Simulation summary

- MgEu2H6 (P-3m1): r²SCAN shortest Mg–H distance 1.93 Å, shortest Eu–H distance 2.48 Å
- cubic Laves phase Co2Y (Fd-3m): PBEsol minority-spin electron-phonon coupling constant λ 0.56, minority-spin transport electron-phonon coupling constant 0.60
- LaOS (Cmce): r²SCAN main Raman peak position 482 1/cm, percent of the area under the Raman spectrum due to the strongest band 45, Raman efficiency of the strongest peak 890 ×10⁻⁹ per cm per sr, total Raman scattering efficiency 2000 ×10⁻⁹ per cm per sr, average electronic contribution to the dielectric constant 5.32
- Pd4TiZr2Sb4 (I-42m): r²SCAN single-axis rms displacement u_rms (Zr, 298 K) 0.071 Å, single-axis rms displacement u_rms (Ti, 298 K) 0.077 Å, single-axis rms displacement u_rms (Pd, 298 K) 0.078 Å, single-axis rms displacement u_rms (Sb, 298 K) 0.077 Å
- Ag6SbAsS6 (R3), holes: HSE06 + SOC thermoelectric power (TEP) at 300 K with doping of 1e+18 per cubic centimetre 419 uV/K, thermoelectric power (TEP) at 300 K with doping of 1e+19 per cubic centimetre 227 uV/K, thermoelectric power (TEP) at 300 K with doping of 1e+20 per cubic centimetre 76 uV/K
- Be2ZnS3 (Fdd2): r²SCAN cV(298 K) 0.658 J/g·K
- TiZnO3 (Cmc21): r²SCAN powder SHG coefficient 6.61 pm/V, d_max for E(2ω) ∥ E(ω) 13.6 pm/V, Miller's delta 0.073 pm/V
- InCr2F6 (C2): r²SCAN+U centroid of the In-projected phonon DOS 57 1/cm, centroid of the Cr-projected phonon DOS 276 1/cm, centroid of the F-projected phonon DOS 283 1/cm
- defect chalcopyrite Al2HgS4, electrons: r²SCAN + SOC thermoelectric power (TEP) at 300 K with doping of 1e+18 per cubic centimetre -336 uV/K, thermoelectric power (TEP) at 300 K with doping of 1e+19 per cubic centimetre -154 uV/K, thermoelectric power (TEP) at 300 K with doping of 1e+20 per cubic centimetre -44 uV/K
- Be4TeO7 (F-43m): r²SCAN static εr 7
- SnInSe3 (P-1), electrons: r²SCAN + SOC (remark: The undoped crystal's own electrons and holes change the coefficient by 10 μV/K or more up to 10²¹ per cm³ at 300 K, up to 10²¹ at 600 K and up to 10²¹ at 900 K, and the second set's often at heavier doping and lower temperature too. Those values, of which some even have their sign reversed, hang on the overlap, and on giving electrons and holes the same relaxation time. r2SCAN can close a real gap. HSE06 gives these bands no gap) thermoelectric power (TEP) at 900 K with doping of 1e+18 per cubic centimetre 1 uV/K, thermoelectric power (TEP) at 900 K with doping of 1e+19 per cubic centimetre 1 uV/K, thermoelectric power (TEP) at 900 K with doping of 1e+20 per cubic centimetre 1 uV/K, thermoelectric power (TEP) at 900 K with doping of 1e+21 per cubic centimetre 2 uV/K
- MgCa2O3 (P-3m1): r²SCAN cV(298 K) 0.800 J/g·K
- AlInCu2S4 (I-4): r²SCAN + SOC (remark: The undoped crystal's own electrons and holes change the coefficient by 10 μV/K or more up to 10¹⁸ per cm³ at 900 K, and the second set's often at heavier doping and lower temperature too. Those values hang on the gap, and on giving electrons and holes the same relaxation time. r2SCAN usually makes a gap too narrow. HSE06 gives these bands a gap of 2.06 eV) intrinsic S at T = 900 K (DOS scattering model) -604 uV/K
- BiAl2Sb (I-42d), calculated at 600 K: r²SCAN+rVV10 lattice thermal conductivity 7.7 W/(m K), lattice thermal conductivity κl in the absence of isotopic disorder 7.8 W/(m K), κL at 100 nm grain size 3.6 W/(m K), lattice thermal diffusivity αL 5.8 mm²/s, volumetric heat capacity at constant volume 1.33 MJ/(m³ K), heat-capacity-weighted mean anharmonic linewidth relative to frequency (%) 0.81
- Mn2CaSr3O8 (P4mm), calculated at 300 K: r²SCAN+U median heat-carrier MFP 20 nm, median group velocity of heat-carrying phonons 3.6 km/s, median lifetime of heat-carrying phonons 4.9 ps
- Ga2ZnSe4 (P-42m), calculated at 600 K: r²SCAN lattice thermal conductivity along the a axis 5.1 W/(m K), phonon thermal conductivity along b 5.1 W/(m K), LTC along the c-axis 3.8 W/(m K)